First-principles data

[GAM] palmierite-type Mo2PbK2O8: enthalpy of formation = -1.79 eV atom⁻¹
[GGA-PBEsol] hexagonal Co12Y2P7 (P-6, #174), Sc_{Y} (15-fold site), 1 out of 4: average DOS within approximately ±0.4 eV of the Fermi level = 0.700 states/eV per atom, degree of spin polarisation around EF = -8.39 %, total spin magnetic moment of the cell = 9.309 μ_B, max. atomic spin moment ms = 0.714 μ_B
[r²SCAN] CoCu3 (C2/m), (010) surface, 7.4 Å film: net magnetic moment μ = 0.47 μB per atom
[GGA-PBEsol] Ba5Ca (P4/mmm), (110) surface, 10.3 Å film: work function Φ = 2.49 eV
[HSE06] monoclinic AuSrSbTe3 (P2_1/m, #11): enthalpy of formation = -0.66 eV atom⁻¹
[GGA-PBEsol] AlBN2 (R3m), neutral B-on-Al antisite, 52-atom cell, from the pure elements: energy of formation = -0.18 eV
[r²SCAN] monoclinic Nb2Y2C3 (C2/m, #12), (110) surface, 9.7-Å-thick slab: work function Φ = 2.38 eV
[HSE06] Fe3InPb2 (Cmmm): theoretical electronic band gap = 0.00 eV
[GGA-PBEsol] tetragonal Sn3InAu4Sr2 (P-4m2, #115), Mg_{In}, 1 out of 4: average DOS within approximately ±0.4 eV of the Fermi level = 0.390 states/eV per atom
[r2SCAN+D3(BJ)] rhombohedral VTi3Te8 (R-3m, #166), free-standing 2D crystal, 2-layer: net magnetic moment μ = 0.14 μB per atom
[HSE06] monoclinic Al3Ga2P5 (Cm, #8): average distance from P to its 4 nearest neighbors = 2.367 Å
[r²SCAN] tetragonal ScMg4Se5 (I4/mmm, #139): average DOS within approximately ±0.4 eV of the Fermi level = 0.229 states/eV per atom